Calculated properties

crystal & method & remark & work of separation (WoS) [J m⁻²] \\
\hline
WC-type molybdenum phosphide (10-10)/tetragonal BaAu2O4(101) & r2SCAN+rVV10 & this method failed a lab check: work of separation & 1.66 \\